First-principles data

orthorhombic BaSrTi2O6 in Amm2 | PBEsol | a-axis lattice constant: 7.848 Å | b lattice parameter: 5.581 Å | unit-cell parameter c: 5.591 Å | ρ: 5.651 g/cm³ | average distance from each atom to its closest neighbor: 2.070 Å | minimum first-shell distance around Sr: 2.681 Å
hexagonal AgH in P63mc | MACE-MPA-0+D3(BJ) (machine-learned potential) | c44: 26.09 GPa | Poisson's ratio (Voigt–Reuss–Hill average): 0.376 | polycrystalline longitudinal elastic wave velocity vl: 4.036 km s⁻¹ | shear sound speed (polycrystalline): 1.799 km s⁻¹ | θD from elastic constants: 272.1 K
double perovskite La2CrFeO6 in R-3 | r2SCAN (remark: doubtful: it includes the strain energy of another functional's geometry) | formation energy from the elements: -3.0 eV per atom
tetragonal TaW2Co2 in I4/mmm | PBE | formation energy from the elements: 0.1 eV per atom